{"formula": "Fe2 O9 Te3", "sg": "Pnma, #62", "xc": "r²SCAN+U", "Fe 3d orbital occupancy per atom": 5.6, "occupied Fe 3d band centre relative to the VBM [eV]": -5.83, "Te 5s orbital occupancy per atom": 1.4, "occupied Te 5s band centre relative to the VBM [eV]": -8.04, "Te 5p orbital occupancy per atom": 1.9, "occupied Te 5p band centre relative to the VBM [eV]": -4.27}
{"formula": "C2 Hf4 O1", "sg": "C2/m, #12", "xc": "DFT-r2SCAN", "Hf 5d orbital occupancy per atom": 2.8, "barycentre of the filled part of the Hf 5d band referenced to the Fermi energy [eV]": -3.16, "C 2p orbital occupancy per atom": 3.3, "barycentre of the filled part of the C 2p band referenced to the Fermi energy [eV]": -3.75, "O 2p orbital occupancy per atom": 4.8, "barycentre of the filled part of the O 2p band referenced to the Fermi energy [eV]": -6.98}
{"formula": "In5 Sr1 Zn2", "sg": "Immm, #71", "xc": "DFT-r2SCAN", "Zn 3d orbital occupancy per atom": 10, "barycentre of the filled part of the Zn 3d band referenced to the Fermi energy [eV]": -8.02, "In 5s orbital occupancy per atom": 1.3, "barycentre of the filled part of the In 5s band referenced to the Fermi energy [eV]": -5.51, "In 5p orbital occupancy per atom": 2.4, "barycentre of the filled part of the In 5p band referenced to the Fermi energy [eV]": -3.47}
{"formula": "Ge1 K1 Pr1 Se4", "sg": "P2₁, #4", "xc": "r²SCAN+rVV10", "K 3p orbital occupancy per atom": 6.0, "occupied K 3p band centre relative to the VBM [eV]": -13.31, "Pr 5d orbital occupancy per atom": 1.8, "Ge 4s orbital occupancy per atom": 1.2, "occupied Ge 4s band centre relative to the VBM [eV]": -9.37, "Ge 4p orbital occupancy per atom": 2.3}
{"formula": "As1 Bi3 S6", "sg": "Cmc2₁, #36", "xc": "r²SCAN+rVV10", "Bi 6s orbital occupancy per atom": 2.0, "occupied Bi 6s band centre relative to the VBM [eV]": -10.04, "Bi 6p orbital occupancy per atom": 2.1, "As 4s orbital occupancy per atom": 1.8, "occupied As 4s band centre relative to the VBM [eV]": -10.29, "As 4p orbital occupancy per atom": 2.6}
{"formula": "Rb3Ca2Cl7", "sg": "I4/mmm", "xc": "r²SCAN+rVV10", "Rb 4p orbital occupancy per atom": 6.0, "occupied Rb 4p band centre relative to the VBM [eV]": -8.66, "Cl 3p orbital occupancy per atom": 5.8, "occupied Cl 3p band centre relative to the VBM [eV]": -0.99}
{"formula": "Pt8 Rh2 Sn1", "sg": "C2/m, #12", "xc": "DFT-r2SCAN", "Sn 5p orbital occupancy per atom": 2.6, "barycentre of the filled part of the Sn 5p band referenced to the Fermi energy [eV]": -5.30}
{"formula": "C1 In1 N1 Zr3", "sg": "P3̄m1, #164", "xc": "DFT-r2SCAN", "C 2p orbital occupancy per atom": 3.3, "barycentre of the filled part of the C 2p band referenced to the Fermi energy [eV]": -3.08, "N 2p orbital occupancy per atom": 4.1, "barycentre of the filled part of the N 2p band referenced to the Fermi energy [eV]": -5.22}